Simulation summary

Crystal, Space group, Functional, ΔH_f [eV per atom]
Ba2ZrTiO6, "P4/mmm, no. 123", PBEsol, -3.29